Computed values

Calculations on MgAgAs-type LuNiSb (110) (4.4 Å thick) with DFT-PBEsol yield an electron affinity (EA) of 3.4 eV.
With DFT-r2SCAN, we obtain for a (010) thin film of CrAs (ca. 7 Å thick, outermost arsenic exchanged for phosphorus) a workfunction of 4.8 eV.
With DFT-PBE, we obtain for Ti₃CoPd₂Ge₃ (010) (space group No. 38) (11.5 Å thick) an average DOS within approximately ±0.2 eV of the Fermi level of 0.753 states/eV per atom.
With DFT-PBE, we obtain for Ag₂PdO₂ (010) (space group No. 71) (9.1 Å thick) a surface energy of 0.7 J m-2.
Calculations on NiAgIn₄ (space group No. 97) with DFT-PBEsol yield an atomic volume of 20 A^3/atom.
With optB86b-vdW, we obtain for ScCd₃ (0001) (space group No. 194) (9.6 Å thick) a workfunction of 4.1 eV.
Calculations on a neutral O self-interstitial (Oᵢ) in cubic La₂O₃ (space group No. 206) (40-atom supercell, La-rich conditions) with DFT (LDA) (remark: doubtful: it includes the strain energy of another functional's geometry) yield a formation enthalpy of 5.8 eV.
With RPBE, we obtain for hcp Gd (0001) (space group No. 194) (8.5 Å thick) a magnetic moment per atom of 8.1 Bohr magnetons per atom.
With MACE-MPA-0 (machine-learned potential), we obtain for Al₃InGa₂As₆ (space group No. 1) an E_mix (ref. In₂GaAs₃ and Al₂GaAs₃, both Imm2) of 8.759 meV/atom.
With DFT-r2SCAN, we obtain for willemite-II Si3N4 (space group I-43d) a calculated largest spacing between adjacent energy levels near the Fermi level of 4.777 eV and a calculated highest occupied to lowest unoccupied eigenvalue gap of 4.777 eV. When Si3N4 (amorphous) is measured, the band gap is 5.0 eV (approximate value).
With DFT-HSE06, we obtain for a sheet of BiSbSTe2 (space group R3m) (3 layers) a calculated energy band gap of 0.2 eV.
Calculations on AuBe5-type ZrNi₅ with DFT-r2SCAN (remark: doubtful) yield an average DOS within approximately ±0.4 eV of the Fermi level of 0.878 states/eV per atom and a spin polarization near the Fermi level of -48.07 %.
Calculations on a Zn substitutional on Al (Zn(Al)) (site 2 of 2) in defect chalcopyrite CdAl₂Te₄ (space group No. 82) (1/10 substitution) with DFT-PBE (remark: doubtful) yield a total magnetization of the cell of 0.181 Bohr magnetons and a largest local magnetic moment (spin contribution) of 0.013 Bohr magnetons.
Calculations on a Ge substitutional on Al (Ge(Al)) (site 3 of 4) in ordered AlTe₀.₂₅Se₀.₂₅S₀.₅ (space group No. 156) (1/16 substitution) with r2SCAN+rVV10 yield a substitution energy of 1.3 eV.
Calculations on CrTiZrN₃ (space group No. 44) with DFT-PBEsol yield an average DOS within approximately ±0.2 eV of the Fermi level of 0.350 states/eV per atom, a spin polarization near the Fermi level of -15.91 % and a largest local magnetic moment (spin contribution) of 2.322 Bohr magnetons.
With vdW-DF-C09, we obtain for ordered W₀.₅Mo₀.₅Te₂ (space group No. 187) (+1% biaxial strain in the (0001) plane) a calculated largest spacing between adjacent energy levels near the Fermi level of 0.706 eV and a calculated highest occupied to lowest unoccupied eigenvalue gap of 0.706 eV.
Calculations on AlB₂ (101̄1) (space group No. 191) (12.2 Å thick) with WC yield an average DOS within approximately ±0.2 eV of the Fermi level of 0.110 states/eV per atom.
Calculations on a 2D form of SO₆I₂ (space group No. 15) (2-layer) with PBE+D3(BJ) yield a calculated energy band gap of 2.0 eV.
With TPSS, we obtain for RuIr₃O₈ (space group No. 12) (remark: doubtful: it includes the strain energy of another functional's geometry) a formation energy of -0.8 eV/atom.
With HSE06@PBE, we obtain for the (010) surface of GeSiN2O (space group Cc) (8.5 Å film) a valence band maximum below the vacuum level of 7.5 eV.
Calculations on WC-type NbN with LAK yield an average DOS within approximately ±0.4 eV of the Fermi level of 0.082 states/eV per atom.
Calculations on Li₄WO₄ (101) (space group No. 87) (5.8 Å thick) with DFT-PBEsol yield a surface energy of 0.5 J m-2.
With PBE+D3(BJ), we obtain for a 2D form of CaH₂O₂ (space group No. 164) (thickness 1 layer) an electron affinity (EA) of 1.2 eV.
With DFT-PBEsol, we obtain for a Ta substitutional on Hf (Ta(Hf)) (next to 2 C and 4 N) in Hf₄CN₃ (space group No. 221) (1/16 substitution) an average DOS within approximately ±0.4 eV of the Fermi level of 0.282 states/eV per atom.